1. CuSiPS (R3m): WC (remark: doubtful: the gap is so narrow that the bands may be crossed or inverted) calculated band gap 0.1 eV
2. NbNi2 (P63/mmc), (0001) plane strained biaxially by -1%: PBEsol calculated band gap 0.0 eV